r2SCAN+rVV10 predicts that CeSb2 (Cmce) has a volume of 29.3 Å3/atom.

r2SCAN+rVV10 predicts that C22H28I2N4Ni (P-1) has a volume of 10.2 Å3/atom.